Calculated properties

At the a collision-limit estimate on CCSD(T)//PBE0-D3(BJ) with Lindemann falloff level, the gas-phase reaction Al(CH3O)Cl2 → Al(CH3O)Cl + Cl (remark: not checked against measurements) shows a log₁₀ k$_{ub}$ (s⁻¹), upper bound at T = 300 °C and p(N$_2$) = 100 Pa of -27.4.
According to a collision-limit estimate on r2SCAN-D4//PBE0-D3(BJ) with Lindemann falloff, the gas-phase reaction Ni(dmap)2 → Ni(dmap) + dmap (dmap: 1-dimethylamino-2-propoxide) (remark: not checked against measurements; a ground state's spin is unsure) has a log₁₀ k$_{ub}$ (s⁻¹), upper bound at T = 300 °C and p(N$_2$) = 100 Pa of -16.7.
At the a collision-limit estimate on ωB97M(2)//PBE0-D3(BJ) with Lindemann falloff level, the gas-phase reaction SiH2(CH3)2 → SiH2CH3 + CH3 (remark: not checked against measurements) shows a log₁₀ k$_{ub}$ (s⁻¹), upper bound at T = 300 °C and p(N$_2$) = 100 Pa of -16.2.
According to a collision-limit estimate on CCSD(T)//PBE0-D3(BJ) with Lindemann falloff, the gas-phase reaction Ru(CH2CHCH2)2(cod) → Ru(CH2CHCH2)(cod) + CH2CHCH2 (cod: 1,5-cyclooctadiene) (remark: not checked against measurements; the program warned about an electronic state) has a log₁₀ k$_{ub}$ (s⁻¹), upper bound at T = 300 °C and p(N$_2$) = 100 Pa of -3.4.
According to a collision-limit estimate on ωB97M-V//PBE0-D3(BJ) with Lindemann falloff, the gas-phase reaction SiCl3N(C(CH3)(NCH(CH3)2))(CH(CH3)2) → SiCl3N(C(CH3)(NCHCH3))(CH(CH3)2) + CH3 (remark: not checked against measurements) has a log₁₀ k$_{ub}$ (s⁻¹), upper bound at T = 300 °C and p(N$_2$) = 100 Pa of -9.6.
According to a collision-limit estimate on r2SCAN-D4//PBE0-D3(BJ) with Lindemann falloff, the gas-phase reaction Si(CH3)3(N(C(CH3)(NCH3))(CH3)) → Si(CH3)3(N(C(CH3)(N))(CH3)) + CH3 (remark: not checked against measurements) has a log₁₀ k$_{ub}$ (s⁻¹), upper bound at T = 300 °C and p(N$_2$) = 100 Pa of -7.5.
At the transition-state theory on ωB97M(2)//PBE0-D3(BJ) with Lindemann falloff level, the gas-phase reaction AlH2(Me-amd) → AlH + HMe-amd (HMe-amd: N,N'-dimethylacetamidine, Me-amd: N,N'-dimethylacetamidinate) (remark: the same calculation in ωB97M-V missed its lab check on main-group rates; the saddle lies below the separated products; a bond opens before this saddle, over an unknown barrier) shows a log₁₀ k$_{ub}$ (s⁻¹), upper bound at T = 300 °C and p(N$_2$) = 100 Pa of -11.4.
At the a collision-limit estimate on ωB97M(2)//PBE0-D3(BJ) with Lindemann falloff level, the gas-phase reaction dmbd → CH3C(CH2)CCH2 + CH3 (dmbd: 2,3-dimethylbutadiene) (remark: not checked against measurements) shows a log₁₀ k$_{ub}$ (s⁻¹), upper bound at T = 300 °C and p(N$_2$) = 100 Pa of -15.5.
According to a collision-limit estimate on CCSD(T)//PBE0-D3(BJ) with Lindemann falloff, the gas-phase reaction Al(CH3CH(CH2)CH3)2(Me-amd) → Al(CH3CH(CH2)CH3)(Me-amd) + CH3CH(CH2)CH3 (Me-amd: N,N'-dimethylacetamidinate) (remark: not checked against measurements) has a log₁₀ k$_{ub}$ (s⁻¹), upper bound at T = 300 °C and p(N$_2$) = 100 Pa of -10.1.
At the a collision-limit estimate on ωB97M-V//PBE0-D3(BJ) with Lindemann falloff level, the gas-phase reaction Zr(N(CH3)2)3Cp → Zr(N(CH3)2)3 + Cp (remark: not checked against measurements) shows a log₁₀ k$_{ub}$ (s⁻¹), upper bound at T = 300 °C and p(N$_2$) = 100 Pa of -17.2.
According to a collision-limit estimate on CCSD(T)//PBE0-D3(BJ) with Lindemann falloff, the gas-phase reaction Al(N(CH3)2)(C2H5)2 → Al(C2H5)2 + N(CH3)2 (remark: not checked against measurements) has a log₁₀ k$_{ub}$ (s⁻¹), upper bound at T = 300 °C and p(N$_2$) = 100 Pa of -16.6.
According to a collision-limit estimate on ωB97M-V//PBE0-D3(BJ) with Lindemann falloff, the gas-phase reaction BHBr2 → BBr2 + H (remark: not checked against measurements) has a log₁₀ k$_{ub}$ (s⁻¹), upper bound at T = 300 °C and p(N$_2$) = 100 Pa of -27.1.
At the a collision-limit estimate on PBE0-D3(BJ) with Lindemann falloff level, the gas-phase reaction CH3CH(CH3)NCCHNC(CH3)CH3 → CH3C(CH3)NCH + CH3CH(CH3)NC (remark: not checked against measurements) shows a log₁₀ k$_{ub}$ (s⁻¹), upper bound at T = 300 °C and p(N$_2$) = 100 Pa of 0.8.
According to a collision-limit estimate on r2SCAN-D4//PBE0-D3(BJ) with Lindemann falloff, the gas-phase reaction Ni(acac)2 → Ni(CH3C(O)CHCO)(acac) + CH3 (acac: acetylacetonate) (remark: not checked against measurements; the program warned about an electronic state; a ground state's spin is unsure) has a log₁₀ k$_{ub}$ (s⁻¹), upper bound at T = 300 °C and p(N$_2$) = 100 Pa of -5.2.
According to transition-state theory on PBE0-D3(BJ) with Lindemann falloff, the gas-phase reaction Al(iPr-amd)I2 → Al(CH3)I2 + CH3CH(CH3)NCNCH(CH3)CH3 (iPr-amd: N,N'-diisopropylacetamidinate) (remark: the same calculation in ωB97M-V missed its lab check on main-group rates; the saddle lies below the separated products; a bond opens before this saddle, over an unknown barrier) has a log₁₀ k$_{ub}$ (s⁻¹), upper bound at T = 300 °C and p(N$_2$) = 100 Pa of -9.4.
At the a collision-limit estimate on ωB97M-V//PBE0-D3(BJ) with Lindemann falloff level, the gas-phase reaction Ir(MeCp)(chd) → Ir(chd) + MeCp (chd: 1,3-cyclohexadiene) (remark: not checked against measurements) shows a log₁₀ k$_{ub}$ (s⁻¹), upper bound at T = 300 °C and p(N$_2$) = 100 Pa of -26.9.
At the a collision-limit estimate on r2SCAN-D4//PBE0-D3(BJ) with Lindemann falloff level, the gas-phase reaction ZnF2 → ZnF + F (remark: not checked against measurements) shows a log₁₀ k$_{ub}$ (s⁻¹), upper bound at T = 300 °C and p(N$_2$) = 100 Pa of -33.5.
At the a collision-limit estimate on r2SCAN-D4//PBE0-D3(BJ) with Lindemann falloff level, the gas-phase reaction CH3CCCCH → CH2CCCCH + H (remark: not checked against measurements) shows a log₁₀ k$_{ub}$ (s⁻¹), upper bound at T = 300 °C and p(N$_2$) = 100 Pa of -13.2.
According to a collision-limit estimate on ωB97M-V//PBE0-D3(BJ) with Lindemann falloff, the gas-phase reaction CH2CHC(O)CHCHCCH → CHCCHCHCO + CH2CH (remark: not checked against measurements) has a log₁₀ k$_{ub}$ (s⁻¹), upper bound at T = 300 °C and p(N$_2$) = 100 Pa of -12.7.
According to a collision-limit estimate on PBE0-D3(BJ) with Lindemann falloff, the gas-phase reaction CH3CH(CH3)CH(CH3)CH3 → 2 CH3CHCH3 (remark: not checked against measurements) has a log₁₀ k$_{ub}$ (s⁻¹), upper bound at T = 300 °C and p(N$_2$) = 100 Pa of -8.8.
At the a collision-limit estimate on r2SCAN-D4//PBE0-D3(BJ) with Lindemann falloff level, the gas-phase reaction AlH(CH3)Br → AlH(CH3) + Br (remark: not checked against measurements) shows a log₁₀ k$_{ub}$ (s⁻¹), upper bound at T = 300 °C and p(N$_2$) = 100 Pa of -23.0.
According to a collision-limit estimate on ωB97M(2)//PBE0-D3(BJ) with Lindemann falloff, the gas-phase reaction Al(CH3CH(CH2)CH3)2(MeCp) → Al(CH3CH(CH2)CH3)(MeCp) + CH3CH(CH2)CH3 (remark: not checked against measurements) has a log₁₀ k$_{ub}$ (s⁻¹), upper bound at T = 300 °C and p(N$_2$) = 100 Pa of -7.9.
According to a collision-limit estimate on ωB97M-V//PBE0-D3(BJ) with Lindemann falloff, the gas-phase reaction Ru(C2H5)Cp(CO)2 → Ru(C2H5)(CO)2 + Cp (remark: not checked against measurements; unsure, as CCSD(T) disagrees) has a log₁₀ k$_{ub}$ (s⁻¹), upper bound at T = 300 °C and p(N$_2$) = 100 Pa of -13.0.
According to a collision-limit estimate on CCSD(T)//PBE0-D3(BJ) with Lindemann falloff, the gas-phase reaction HCl → Cl + H (remark: not checked against measurements) has a log₁₀ k$_{ub}$ (s⁻¹), upper bound at T = 300 °C and p(N$_2$) = 100 Pa of -31.6.